crystal  case  method  remark  log10 of the site-normalised net rate (s⁻¹) at 150 °C, parallel reactions not considered  log10 of the site-normalised net rate (s⁻¹) at 250 °C, parallel reactions not considered  log10 of the site-normalised net rate (s⁻¹) at 350 °C, parallel reactions not considered
amorphous SiO2 with 4.1 OH per nm²  reaction O-H* + Mo(cht)(CO)3 → O-Mo(CO)3(cht·H)* (Mo(cht)(CO)3 = tricarbonyl(cycloheptatriene)molybdenum) at a full inhibitor layer of acetic acid (bound by AcOH + OH* → C2H3O2* + H2O; 3.4 per nm²), less one molecule per cell,, 1.45 nm² cell, gas at 10 Pa  transition-state theory on ωB97M-V//r2SCAN+rVV10  not checked against measurements; one patch of a glass that a learned potential made; the product can fall back, so it assumes a further step that takes 1 s; the slab has a lower form; with estimated vibrations  -10.0  -10.2  -10.8